Q: What does r2SCAN meta-GGA give for Cu₄Hg₈Ga₃IrS₁₆ in I4̄?
A: The density is 6.55 g/cm³, the energy above competing phases is 80 meV/atom and the cohesive energy is 2.93 eV/atom.

Q: What does r2SCAN meta-GGA give for the (10-17) surface of ZnInGaO4 in R3m (remark: may be polar)?
A: The surface energy is 1.6 J/m².

Q: What does r²SCAN+rVV10 give for the (101̄) surface plane of Ag₂MgSnS₄ in Pc?
A: The surface energy is 0.6 J/m².

Q: What does GGA-PBEsol give for the (111̄) surface plane of Ba₇TiO₂(O₂)₇ in Cm?
A: The surface energy is 0.4 J/m².

Task: estimate the r2SCAN meta-GGA result for the (001) surface plane of ScTi₂N₂ in Immm.
Answer: surface energy 2.1 J/m²

Task: estimate the r2SCAN meta-GGA result for Mn₃Co₈Si₅ in Pm3̄m.
Answer: density 7.46 g/cm³, energy above competing phases 5 meV/atom, cohesive energy 4.91 eV/atom and states at Fermi level 0.19 per eV per atom

Task: estimate the r2SCAN meta-GGA result for Mg₇Pt₂Au₂ in Imm2.
Answer: magnetic moment 0.0 μB per atom

Q: What does r2SCAN meta-GGA give for the (110) surface plane of A15 Mo₃Sn in Pm3̄n?
A: The surface energy is 2.4 J/m².

Q: What does r2SCAN meta-GGA give for the (011̄2) surface plane of TiMnAs₂ in P3̄m1?
A: The surface energy is 1.0 J/m².

Q: What does r2SCAN meta-GGA give for the point defect Fᵢ in ScIrO₄ in P2₁/c?
A: The binding energy of one added F atom is 0.50 eV, the volume that one added F atom takes up is 1.8 Å³ and the change of the cell's net moment with one F atom added is 1 μB.

Q: What does r2SCAN meta-GGA give for MnP-type RhSb?
A: The formation energy is -0.5 eV per atom.

Q: What does r2SCAN meta-GGA give for the (211) surface of defect chalcopyrite CdAl2S4 in I-4?
A: The surface energy is 0.7 J/m².